Computed values

triclinic C$_{18}$H$_{10}$Cl$_2$O$_2$S$_2$ (P$\bar{1}$) (+0.75% [100] uniaxial strain) was studied in r²SCAN+D3(BJ) (remark: doubtful), where its electron effective mass equals 5.31 electron masses.

Within PBEsol, 2H-CuYO$_2$ is found to have an electron effective mass of 0.74 electron masses.

BeCd3SeTe3 (Amm2) was studied in PBEsol, where its electron effective mass equals 0.09 electron masses.

tetragonal Cu$_2$SrSiS$_4$ (P$\bar{4}$2c) (at 1.5 GPa) was studied in r2SCAN (remark: doubtful), where its electron effective mass equals 0.42 electron masses.